## potassium yttrium sulfide KYS2 (#166), (11-20) surface plane, film 10.1 angstroms in thickness
PET-OMat-S (machine-learned potential) results
γ_surf: 0.66 J m⁻²

## Ge2SeSnTe2(010) surface (#156), film 8.5 angstroms in thickness
r2SCAN results
remark: doubtful: it includes the strain energy of another functional's geometry
γ_surf: 0.26 J m⁻²

## rock-salt silver bromide(001) surface, film 8.8 angstroms in thickness
PBE results
γ_surf: 0.12 J m⁻²

## yttrium scandium aluminum nitride YScAlN3 (#156), (11-20) surface plane, film 9.5 angstroms in thickness
PBE results
remark: doubtful: it includes the strain energy of another functional's geometry
γ_surf: 1.81 J m⁻²

## rhombohedral indium oxide(0001) surface, film 4.8 angstroms in thickness
SevenNet-l3i5+D3(BJ) (machine-learned potential) results
γ_surf: 1.33 J m⁻²

## In6Al intermetallic (#12), (100) surface plane, film 11.7 angstroms in thickness
PBE results
γ_surf: 0.31 J m⁻²

## As2Ga3P(010) surface (#44), film 18.0 angstroms in thickness
PBE+D4 results
remark: doubtful: it includes the strain energy of another functional's geometry
γ_surf: 0.87 J m⁻²

## MgYGa intermetallic (#189), (10-10) surface plane, film 12.3 angstroms in thickness
LDA results
γ_surf: 1.52 J m⁻²

## TiGeSi (F222), (110) surface, 6.3 Å film
PBEsol results
γ_surf: 1.85 J m⁻²

## delta′-niobium nitride(10-10) surface (#194), film 5.2 angstroms in thickness
PBE results
γ_surf: 2.11 J m⁻²

## gallium aluminum phosphide GaAlP2 (#122), (110) surface plane, film 7.7 angstroms in thickness
PET-OMat-S (machine-learned potential) results
γ_surf: 0.82 J m⁻²

## arsenopyrite (iron arsenic sulfide), (010) surface plane, film 5.6 angstroms in thickness
MACE-MPA-0 (machine-learned potential) results
γ_surf: 1.01 J m⁻²

## Al3AsInSb3(11-20) surface (#160), film 13.0 angstroms in thickness
rev-vdW-DF2 results
remark: doubtful: it includes the strain energy of another functional's geometry
γ_surf: 0.92 J m⁻²

## Ru2ZnSi (P4/mmm), (110) surface, 6.2 Å film
PBEsol results
γ_surf: 2.18 J m⁻²

## lithium aluminum disulfide(11-20) surface (#160), film 7.6 angstroms in thickness
PBE+D3(BJ) results
remark: doubtful: it includes the strain energy of another functional's geometry
γ_surf: 0.55 J m⁻²

## B2 MgSc (Pm-3m), (110) surface, 10.1 Å film
PBEsol results
γ_surf: 1.15 J m⁻²